Simulation summary

We ran transition-state theory on HSE06-D3(BJ)//r2SCAN+rVV10 on the reaction O-[C3H9Si]* + AlCl3 → O-AlCl2* + [C3H9Si]Cl at a full inhibitor layer of (dimethylamino)trimethylsilane (bound by SiMe3(NMe2) + H* → SiC3H9* + C2H7N; 2.8 per nm²) on a-SiO₂ (4.1 OH/nm²) (1.45 nm² cell, gas at 10 Pa) (remark: not checked against measurements; one patch of a glass that a learned potential made; the slab has a lower form; with estimated vibrations) and found that its common logarithm of the net per-site reaction rate in s⁻¹ at 150 °C, competition from other reactions ignored is -5.2, its common logarithm of the net per-site reaction rate in s⁻¹ at 250 °C, competition from other reactions ignored is -4.3 and its common logarithm of the net per-site reaction rate in s⁻¹ at 350 °C, competition from other reactions ignored is -3.7.